With r²SCAN+D4, we obtain for Ta2Sb3S4 in P-1 a bulk modulus B_0 of 39 GPa.
Calculations on NiPt3Zn4 in #139 with r2SCAN meta-GGA yield a bulk modulus B_0 of 189 GPa.
With r2SCAN meta-GGA, we obtain for AgNb2O6 in Pbcn a bulk modulus B_0 of 125 GPa.
Calculations on Sc4Hf3Zr2C6N2HF in R3m with r2SCAN meta-GGA yield a bulk modulus B_0 of 152 GPa.
With r2SCAN meta-GGA, we obtain for Sc3InN2 in #194 a bulk modulus B_0 of 130 GPa.
With r2SCAN meta-GGA, we obtain for HfTi3C3N in #11 a bulk modulus B_0 of 261 GPa.
With r²SCAN+rVV10, we obtain for BaLa3SbTe3 in #186 a bulk modulus B_0 of 50 GPa.
Calculations on Fe3Ni9Zn2P7 in #174 with r2SCAN meta-GGA yield a bulk modulus B_0 of 146 GPa.
Calculations on rutile TiO2 in #136 with r²SCAN+U yield a bulk modulus B_0 of 235 GPa. When it is measured, the bulk modulus is 222 GPa (rutile, 298 K).
With r2SCAN meta-GGA, we obtain for Cu2WMoO8 in P-1 a bulk modulus B_0 of 111 GPa.
With r2SCAN meta-GGA, we obtain for Au2InAl2Sn in #129 a bulk modulus B_0 of 88 GPa.
Calculations on Ti5CN4 in R-3m with r2SCAN meta-GGA yield a bulk modulus B_0 of 289 GPa.
Calculations on Cs27Ga11Te10 in #143 with r2SCAN meta-GGA yield a bulk modulus B_0 of 10 GPa.
Calculations on Ni8P in #65 with DFT-LDA yield a bulk modulus B_0 of 242 GPa.
Calculations on Sr3ZrTi2N6 in #59 with r2SCAN meta-GGA yield a bulk modulus B_0 of 125 GPa.
Calculations on NaSrPd4Si4 in P4mm with r2SCAN meta-GGA yield a bulk modulus B_0 of 100 GPa.
Calculations on NaMnAlO4 in #59 with r2SCAN meta-GGA yield a bulk modulus B_0 of 100 GPa.
Calculations on Cs2Sc4O7 in #12 with r²SCAN+rVV10 yield a bulk modulus B_0 of 88 GPa.
Calculations on Ta3Ru in #225 with r2SCAN meta-GGA yield a bulk modulus B_0 of 239 GPa.
Calculations on RbPSeS2 in #71 with r²SCAN+rVV10 yield a bulk modulus B_0 of 15 GPa.
Calculations on Ca4MgSe5 in #87 with r²SCAN+rVV10 yield a bulk modulus B_0 of 56 GPa.
Calculations on Ca2Cu2Si in #139 with r2SCAN meta-GGA yield a bulk modulus B_0 of 58 GPa.
With r2SCAN meta-GGA, we obtain for LaScHf2N4 in #166 a bulk modulus B_0 of 208 GPa.
Calculations on RbBe2ScAl6V2O18 in #166 with r2SCAN meta-GGA yield a bulk modulus B_0 of 66 GPa.
Calculations on Y3Ni2ZnN in #227 with r2SCAN meta-GGA yield a bulk modulus B_0 of 109 GPa.
Calculations on Mg3Al14O24 in #164 with r2SCAN meta-GGA yield a bulk modulus B_0 of 188 GPa.
Calculations on Nd3CuO6 in #12 with r2SCAN meta-GGA yield a bulk modulus B_0 of 131 GPa.
With r2SCAN meta-GGA, we obtain for Ta3AuC2 in #164 a bulk modulus B_0 of 248 GPa.
Calculations on TeSe2 in #5 with r2SCAN meta-GGA yield a bulk modulus B_0 of 15 GPa.
Calculations on Ba3Y4O9 in #155 with r2SCAN meta-GGA yield a bulk modulus B_0 of 110 GPa.
Calculations on InAsO3 in #62 with r2SCAN meta-GGA yield a bulk modulus B_0 of 124 GPa.
With r²SCAN+rVV10, we obtain for InAl2As3 in #36 a bulk modulus B_0 of 71 GPa.